Calculated properties

compound; system; method; remark; Franck–Condon level for the +1 → +2 charge change, measured up from the VBM of orthorhombic Hf0.5Zr0.5O2 [eV]; relaxation energy after the vertical transition from charge +1 to +2 [eV]; ΔQ = (Σ m_i ΔR_i²)^½ between charge states +2 and +1 [amu^½ Å]
O vacancy near the o-Hf0.5Zr0.5O2(100)/a-Al2O3 interface; site in the amorphous Al2O3 film, 1.3 Å off interface 1, CN = 3 (Al); DFT-HSE06; "one site in one model; a metastable level; includes a wider rearrangement of the stack; not converged with the cell's size; a lower structure may be missing; this method missed its lab check; includes rebonding"; 1.64; 2.77; 17.4